First-principles data

- amorphous InGaZnO$_{4}$, O atom (bonded to 2 In and 2 Ga; to 2 Ga and 1 Zn without the defect; 1.70 Å from the defect) at an O vacancy holding one H (charge -1; as H on metal; the missing O was bonded to 2 Ga and 1 Zn; nearest metals In at 2.0 Å, In at 2.1 Å, In at 2.4 Å, Ga at 2.8 Å and Ga at 3.5 Å): r²SCAN (remark: not checked against measurements; a learned potential made the glass; it may ionize in a larger cell; metals trap two of the electrons, and in HSE06 such forms are almost never as stable as charge +1; without the cell's charged background, about 0.2 eV higher per unit of positive charge; with the core hole its sign may differ) initial-state O 1s binding-energy shift (relative to its element's mean in the defect-free film) 0.13 eV, initial-state O 1s binding-energy shift (relative to the same atom without the defect) 0.11 eV